Crystal; Space group; Functional; Remark; Formation energy [eV per atom]; experiment
AuAl; No. 166; PBEsol; -; -0.31; AuAl (β): formation enthalpy = -77.4 kJ/mol
AlB3N4; No. 44; LDA; doubtful: it includes the strain energy of another functional's geometry; -1.35; -
HfGe2NbO8; No. 25; PBE+D3(BJ); -; -2.20; -
Sn2SSe; No. 31; r2SCAN+rVV10; -; -0.53; -
ScNbGa4; F222; PBEsol; -; -0.27; -
In4P3As; Cm; PBE+D3(BJ); doubtful: it includes the strain energy of another functional's geometry; -0.18; -
MgZnBr4; No. 65; RPBE; -; -1.19; -
Ti5ZrN6; No. 164; PBEsol; doubtful: it includes the strain energy of another functional's geometry; -1.98; -